{"compound": "β-brass (CuZn)", "space_group": "Pm-3m", "method": "RPBE + Boltzmann transport", "remark": "the same calculation in r2SCAN missed its lab check", "ρph(295 K) [uOhm cm]": 4.97, "ρph(373 K) [uOhm cm]": 6.34, "ρph(673 K) [uOhm cm]": 11.5}
{"compound": "Rh interstitial in a-Si3N4", "system": "net charge 0, mean of per-cell minimum-energy sites", "method": "PBEsol on r2SCAN geometries", "remark": "not checked against measurements; a learned potential made the glass; the guest binds to a flaw of the glass in some cells", "solution energy with bulk rhodium as the reference state [eV]": 1.80, "solution energy relative to a free rhodium atom [eV]": -4.87}
{"compound": "diamond (C)", "system": "N interstitial, q = +1", "method": "HSE", "remark": "from a small supercell, whose images affect the defect strongly", "minimum nitrogen–carbon separation r_min [Å]": 1.25, "bond-stretching force constant k between N and its nearest C neighbor [eV/Å²]": 71.2, "d(N–C) for the 2nd–3rd nearest C atoms [Å]": 1.39, "N–C stretching force constant for the 2nd to 3rd nearest C atoms [eV/Å²]": 29.3}
{"compound": "substitutional Cl impurity at a lattice site 0.7 Å beneath the (10-10) surface of Ru", "system": "off-site relaxation of Cl", "method": "rev-vdW-DF2", "signed vertical distance of Cl above the clean slab's top atoms [Å]": 1.18, "distance of Cl from the ideal lattice position [Å]": 1.93, "minimum Cl–Ru interatomic distance [Å]": 2.43, "partial charge on Cl from Bader analysis [e]": -0.48, "largest shift in a host atom's position [Å]": 0.06}
{"compound": "monoclinic (P21/c) Hf0.5Zr0.5O2 with uncompensated vacancies on 3.12% of the O sites", "system": "clamped to the polar phase's (001) plane at +2% biaxial strain, in its own lowest orientation, one quasi-random Hf16Zr16O62 cell", "method": "DFT-LDA", "remark": "not checked against measurements", "mean strain-clamped static permittivity, electronic plus ionic": 18.8, "εzz(0) at fixed strain, z along the film normal, long and twofold axes perpendicular to z": 21.9, "direction-averaged optical permittivity": 5.69, "smallest principal static relative permittivity, strain-clamped": 15.7, "intermediate principal component of the static permittivity tensor (clamped)": 18.9, "highest principal component of the static clamped-strain permittivity": 21.9}
{"compound": "HfO2 (polar orthorhombic Pca2₁) doped with Al on 6.25% of the cation sublattice and charge-balanced by vacancies on 1.56% of O sites", "system": "coherently strained (111) film, -2% biaxial, disorder represented by one Hf30Al2O63 quasirandom cell, single ferroelectric domain, 1-axis long, 3-axis parallel to the fluorite-referenced polarization", "method": "GGA-PBEsol", "remark": "not checked against measurements; the polar phase is strongly distorted", "stress-form piezoelectric constant (e33) [C/m2]": -1.05, "stress-form piezoelectric constant (e31) [C/m2]": -0.38, "stress-form piezoelectric constant (e32) [C/m2]": -1.45, "stress-form piezoelectric constant (e15) [C/m2]": -0.05, "stress-form piezoelectric constant (e24) [C/m2]": 2.02}
{"compound": "manganese atom replacing tungsten next to a missing sulfur atom in a free-standing 2H-WS2 monolayer", "method": "r2SCAN+rVV10", "remark": "such values missed their lab check", "donor level (0/1+) above Ev [eV]": -0.02, "donor level (0/1+) below Ec [eV]": 1.99, "absolute (+1/0) transition level (vacuum level = 0) [eV]": -5.97, "acceptor level (1-/0) above Ev [eV]": 1.41, "acceptor level (1-/0) below Ec [eV]": 0.56, "absolute (0/-1) transition level (vacuum level = 0) [eV]": -4.54}
{"compound": "NH2/NH-terminated amorphous Si3N4 (4.3 NH2/nm², 4.3 NH/nm²)", "system": "reaction N-H* + BuCHCH2 → N-(BuCHCH2·H)* (BuCHCH2 = 1-hexene), 10 Pa gas pressure, 1.16 nm² cell", "method": "transition-state theory on r2SCAN+rVV10", "remark": "this method missed its lab check on sticking probabilities; its edge-sharing tetrahedra may be unusually reactive; one patch of a glass that a learned potential made; the slab has a lower form", "Arrhenius activation energy at 250 °C, relative to the adsorbed state [eV]": 1.94, "log10 of the attempt frequency for reaction from the adsorbed state in s⁻¹ at 250 °C": 10.4, "log10 of the surface reaction rate constant relative to the adsorbed state, k in s⁻¹, T = 250 °C": -8.2, "decadic logarithm of the reverse reaction rate constant, k in s⁻¹, at 250 °C": -9.6, "log10 of the probability of reaction per gas-surface collision at 250 °C": -19.8}
{"compound": "free-standing (100) film of 3 cation layers cut from body-centred tetragonal (P42/mnm) GaN", "system": "hkl relative to a 5.5 Å × 5.5 Å × 3.2 Å cell, unpassivated", "method": "r2SCAN+rVV10", "remark": "not checked against measurements", "surface energy (mean of both faces) [J/m²]": 1.5, "energy difference ΔE relative to the bulk P63mc wurtzite polymorph [meV per cation]": 656.2, "energy of the crystal that it was cut from relative to the bulk wurtzite (P63mc) phase [meV per cation]": 125.9, "absolute value of the vacuum-level discontinuity across the film [eV]": 0.00}
{"compound": "bare amorphous InGaZnO4", "system": "etch step *Zn + *OH + HF(g) → *Zn-F + H2O(g) (HF turning OH into H2O, with its F going to Zn; once the site has reacted with 1 HF), 1.16 nm² cell", "method": "transition-state theory on r2SCAN+rVV10", "remark": "not checked against measurements; a barrierless path may exist; one patch of a glass that a learned potential made; the products lie above the transition state; the saddle may be that of another motion", "lg(r/s⁻¹) per free surface site at 25 °C, starting from the gas at a pressure of 1 Torr": 3.9, "lg(r/s⁻¹) per free surface site at 250 °C, starting from the gas at a pressure of 1 Torr": 3.2, "lg(r/s⁻¹) per free surface site at 600 °C, starting from the gas at a pressure of 1 Torr": 2.9, "log10 of the rate constant (s⁻¹) from an intermediate at 25 °C": 7.1, "log10 of the rate constant (s⁻¹) from an intermediate at 250 °C": 9.4, "log10 of the rate constant (s⁻¹) from an intermediate at 600 °C": 10.7}
{"compound": "Hg2 Na3", "space_group": "P42/mnm, no. 136", "system": "at the r2SCAN equilibrium geometry", "method": "GGA-PBEsol", "ρλ along the a axis at constant λ [×10⁻¹⁶ Ω m²]": 35.2, "c-axis ρ₀λ figure of merit in the constant-mean-free-path approximation [×10⁻¹⁶ Ω m²]": 17.2, "product of bulk resistivity and electron mean free path ρ0λ (constant λ, conductivity averaged over directions) [×10⁻¹⁶ Ω m²]": 26.1}
{"compound": "Gd- and F-doped o-Hf0.5Zr0.5O2 (Pca2₁), Gd on 3.12% of cation sites and F on 1.56% of anion sites", "system": "zero external stress, one Zr16Hf15GdO63F SQS supercell, one domain, index 1 for the long axis and 3 for the polar axis, pointing along P relative to fluorite", "method": "GGA-PBEsol", "remark": "not checked against measurements", "elastic constant C11 [GPa]": 370, "elastic constant C22 [GPa]": 381, "elastic constant C33 [GPa]": 370, "elastic constant C23 [GPa]": 128, "elastic constant C13 [GPa]": 115, "elastic constant C12 [GPa]": 148}